Simulation summary

Within r²SCAN+U, K4NpO5 (space group P-1, no. 2) is found to have a number of electrons in occupied 3p states per K atom of 6.0, a VBM-referenced center of mass of the occupied K 3p partial DOS of -12.30 eV, a number of electrons in occupied 6d states per Np atom of 1.7, a VBM-referenced center of mass of the occupied Np 6d partial DOS of -2.55 eV, a number of electrons in occupied 5f states per Np atom of 3.5 and a VBM-referenced center of mass of the occupied Np 5f partial DOS of -1.07 eV. Within r²SCAN+rVV10, Ag3AsSe4 (space group P-43m) is found to have a number of electrons in occupied 4d states per Ag atom of 9.8, an EF-referenced center of mass of the occupied Ag 4d partial DOS of -3.69 eV, a number of electrons in occupied 4s states per As atom of 1.6, an EF-referenced center of mass of the occupied As 4s partial DOS of -12.59 eV, a number of electrons in occupied 4p states per As atom of 2.8 and a number of electrons in occupied 4p states per Se atom of 4.6. Within r2SCAN, Y2Te4SO14 (space group P-1, no. 2) is found to have a number of electrons in occupied 4d states per Y atom of 1.1, a VBM-referenced center of mass of the occupied Y 4d partial DOS of -3.13 eV, a number of electrons in occupied 5s states per Te atom of 1.4, a VBM-referenced center of mass of the occupied Te 5s partial DOS of -7.85 eV, a number of electrons in occupied 5p states per Te atom of 1.9 and a VBM-referenced center of mass of the occupied Te 5p partial DOS of -4.04 eV. Within r²SCAN+U, La2CuRhO6 (space group P-1, no. 2) is found to have a number of electrons in occupied 5d states per La atom of 1.1, an EF-referenced center of mass of the occupied La 5d partial DOS of -3.65 eV, a number of electrons in occupied 4f states per La atom of 0.2, an EF-referenced center of mass of the occupied La 4f partial DOS of -2.73 eV, a number of electrons in occupied 3d states per Cu atom of 9.2 and an EF-referenced center of mass of the occupied Cu 3d partial DOS of -4.04 eV.